| Crystal | Case | Method | Remark | Result |
|---|---|---|---|---|
| amorphous Al2O3 with 7.2 OH/nm² | reaction O-H* + MoOCl4 → O-MoOCl3* + HCl at a full inhibitor layer of acetylacetone (enol) (bound by Hacac + OH* → C5H7O2* + H2O; 3.6 per nm²), less one molecule per cell,, 1.11 nm² supercell | rev-vdW-DF2//r²SCAN+rVV10 | not checked against measurements; one patch of a glass that a learned potential made; the slab has a lower form | reaction energy to the adsorbed products, relative to the separated reactants -0.74 eV; ΔE, separated reactants → separated products -0.47 eV |
| sublimation 1/2 Ga2(C6H14NO)2(Me)4(s) → GaC8H20NO(g) (C6H14NO has SMILES CNCC(C)(C)C[O-]) | molecular crystal, space group P21/c, Z = 2 in the primitive cell, hypothetical structure based on the Al analogue | r²SCAN-D4//rev-vdW-DF2 | the same calculation in rev-vdW-DF2 missed its lab check on differences between like compounds | static energy of sublimation ΔE_sub, phonons and molecular vibrations excluded 105.1 kJ/mol; sublimation enthalpy at 298 K from the static energy with a −2RT correction 100.2 kJ/mol |